formula; case; theory; remark; E(+1/-1) − E_V, with E_V of InP [eV]
an In vacancy near the interface of Al2O3 on In-terminated InP(001); 1.2 Å into the InP from interface 1, the upper cation-terminated (001) face of InP against Al2O3, at a site bonded to 2 O + 2 P; HISS; "one site in one model; includes a wider rearrangement of the stack; not converged with the cell's size; the same calculation in HSE06 missed its lab check"; 1.36